According to PET-OMat-S (machine-learned potential), AgTi4SnC2 in P-6m2 has a formation enthalpy of -0.6 eV atom⁻¹.
According to r2SCAN+D3(BJ), Ag2In2Te3Se in C2 has a formation enthalpy of -0.4 eV atom⁻¹.
At the RPA@r2SCAN level, CuHfInNi in F-43m, no. 216 shows a formation enthalpy of -0.3 eV atom⁻¹.
At the PET-OMat-S (machine-learned potential) level, Hg3S4Te2Zn3 in Cm, no. 8 shows a formation enthalpy of -0.4 eV atom⁻¹.
At the r²SCAN level, chalcopyrite CuAlS2 in I-42d shows a formation enthalpy of -1.0 eV atom⁻¹.
According to PET-OMat-S (machine-learned potential), LaMg6Ti in P4/mmm, no. 123 (remark: not the ground state) has a formation enthalpy of 0.1 eV atom⁻¹.
At the HSE level, NiPd2Sn in P4/mmm, no. 123 (remark: doubtful: it includes the strain energy of another functional's geometry) shows a formation enthalpy of -0.5 eV atom⁻¹.
At the LDA level, FeO3V in R3c, no. 161 (remark: doubtful: it includes the strain energy of another functional's geometry) shows a formation enthalpy of -2.1 eV atom⁻¹.